## tetragonal Cs2N3I (P4/mbm)
PBEsol results
remark: without LO-TO splitting
highest zone-center phonon: 2155 cm⁻¹

## tetragonal TlNi5P (P4/mmm)
LDA (VWN) results
density of states within about 0.2 eV of the Fermi level: 0.261 states/eV per atom

## tetragonal CrKCs2BrCl5 (I4mm)
DD-r2SCANH results
largest spin moment on one atom: 3.021 μB

## SrPb2As2 (P-3m1)
RPA@r2SCAN results
formation energy: -0.41 eV per atom

## cubic CuPt6Cr (Fm-3m), at a pressure of 6 GPa
PBEsol results
volume: 13.9 Å³ per atom

## triclinic C16H11N3 (P-1), at a pressure of 4 GPa
HSE06+D3 results
longest distance from H to its first shell of neighbours: 1.082 Å
change in volume: -17.36 %

## rhombohedral OsLiSb2O6 (R3)
r2SCAN results
remark: doubtful: it includes the strain energy of another functional's geometry
formation energy: -1.30 eV per atom

## orthorhombic In3Ti5 (Cmmm)
PBEsol results
volume: 18.0 Å³ per atom